Simulation summary

According to WC, the (001) face of NaCl-type yttrium monobismuthide (18.7 Å thin film) has an E_vac − E_F of 4.08 eV.
At the optB88-vdW level, the (10-10) face of Pd6GeSi2 (space group #189) (22.7 Å thin film) shows an E_vac − E_F of 4.74 eV.
At the PBEsol+D3(BJ) level, a 2D form of GeSSe (space group #156) (2L) (remark: doubtful) shows an E_vac − E_F of 5.42 eV.
According to RPBE, the (100) face of CdAl2 (space group #71) (13.0 Å thin film) has an E_vac − E_F of 3.61 eV.
At the r²SCAN+rVV10 level, the (11-20) face of NiCu2Al4 (space group #160) (6.9 Å thin film) shows an E_vac − E_F of 4.27 eV.
According to DFT-PBE, the (11-20) face of TaNbN2 (space group #187) (8.8 Å thin film) has an E_vac − E_F of 4.25 eV.
According to DFT-PBEsol, the (110) face of CsCl-type HfRu (6.8 Å thin film) has an E_vac − E_F of 4.50 eV.
At the DFT-PBEsol level, the (11-20) face of TiAl4 (space group #166) (8.8 Å thin film) shows an E_vac − E_F of 3.75 eV.